compound; system; functional; remark; isotropic ⁹¹Zr HFCC [MHz]
monoclinic zirconium oxide; vacancy–La defect pair (VO–LaZr), charge +2, spin 1/2, on the O site with 3 Zr at a mean 2.09 Å, about C1 symmetry, nucleus: Zr with 7 O at 2.07 to 2.22 Å, 4.37 Å from the atom with the most spin; PBEsol on HSE06 geometries; "the isotropic part is numerically unsure by about 3 MHz; the isotropic part lacks core polarization"; -3.70